DFT results

According to SevenNet-0 (machine-learned potential), NiTa7 [Pm-3] has a longitudinal sound velocity vl (polycrystalline) of 4.155 km/s, a polycrystalline shear wave velocity of 1.759 km/s and a Debye temperature ΘD from the average sound velocity of 227.3 K. At the r²SCAN level, Be2P4PbSn [I-4] shows a reciprocal of the direction-averaged inverse hole effective mass of 0.205 m0. According to HSE, Ba2LaSbO6 [Fm-3m] has a calculated bandgap of 5.90 eV. At the MACE-MPA-0 (machine-learned potential) level, nickel(III) sulfide [R-3] shows a formation energy from the elements of -0.28 eV per atom. At the PET-OMat-S (machine-learned potential) level, Co4Ge6V [I-42m] shows a formation energy from the elements of -0.12 eV per atom. According to GGA-PBEsol, sodium hexafluorochromate(III) [P-31c] has a lowest optical-branch frequency at the BZ center (negative for an imaginary mode) of 64.80 cm⁻¹. According to r²SCAN, In2Se6Zn3 [R3] (+1.5% uniaxial strain along [11-20]) has an effective mass of electrons of 0.14 m0. According to LDA, Zn2Fe3Ge [R-3m] (spins 120° order) has a magnetization M of 0.00 Bohr magnetons per atom. According to GGA-PBEsol, Co2Fe2Ga [R-3m] has a K0 of 205 GPa. According to r²SCAN, CuAg2N [C2/m] (on the lattice of CuAg2O) has an average nearest-neighbor distance of 2.116 Å and a ⟨dNN⟩ (N site, 2-fold coordination) of 1.921 Å. According to SCAN, Cs3H6Re [Fm-3m] has a magnetization M of 0.20 Bohr magnetons per atom. According to HSE, BaBi2O7Sc2 [R32] has an atomic volume of 20.5 Å³/atom.